First-principles data

Formula, Space group, System, Method, Remark, Result
TlAuI2, #12, +0.5% uniaxial strain along [001], DFT (r2SCAN), -, b lattice parameter 6.183 Å; c lattice constant 6.402 Å; ρ 6.431 g cm⁻³; ⟨dNN⟩ 2.732 Å; minimum distance from I to its nearest neighbors 2.576 Å; d_max from I to its first coordination shell 2.576 Å
CsPSO2, Immm, -, hybrid DFT (HSE06), doubtful: two programs disagree under PBEsol, b lattice parameter 8.517 Å